{"compound": "MgZnSe2 (magnesium zinc selenide)", "space_group": "P-4m2", "system": "fluorine interstitial, ordered phase of the alloy", "method": "r2SCAN+rVV10", "QTAIM charge of the F atom with the defect in the +1 charge state [e]": -0.92, "QTAIM charge of the F atom with the defect in the -1 charge state [e]": -0.94}